Formula & Symmetry & Functional & Result \\
\hline
monoclinic Ba$_2$In$_2$Sn & C2/m & r2SCAN & 5s orbital population per Sn atom (occupied states) 1.4; DOS-weighted average of E − E$_F$ over occupied Sn 5s states -7.41 eV; 5p orbital population per Sn atom (occupied states) 3.3; DOS-weighted average of E − E$_F$ over occupied Sn 5p states -2.09 eV \\
tetragonal Sc$_4$AuZn$_3$ & P4/mmm & r2SCAN & 3d orbital population per Sc atom (occupied states) 2.1; DOS-weighted average of E − E$_F$ over occupied Sc 3d states -1.75 eV; 5d orbital population per Au atom (occupied states) 9.6; DOS-weighted average of E − E$_F$ over occupied Au 5d states -5.24 eV; 3d orbital population per Zn atom (occupied states) 9.9; DOS-weighted average of E − E$_F$ over occupied Zn 3d states -7.27 eV \\